DFT results

Within r2SCAN meta-GGA, Sr2NiAuAl4 (Amm2) (-3% isotropic strain within the (001) plane) is found to have a longest Al bond length in the first coordination shell of 2.954 Å and an out-of-plane strain ε⊥ for the (001) orientation of 2.150 %.
Hf2W7 (P-3m1) was studied in DFT (PBEsol), where its average volume per atom equals 16 A^3/atom.
Within BEEF-vdW, TaNbSi3C5 (P3m1) (uniaxial [1-100] strain of -1%) is found to have an average volume per atom of 12 A^3/atom.
Within PBEsol+SOC, NdSb2O4Cl (P4/mmm) is found to have a maximum site-projected spin moment of 2.744 μ_B and a highest atom-resolved orbital moment mL in absolute value of 1.859 μ_B.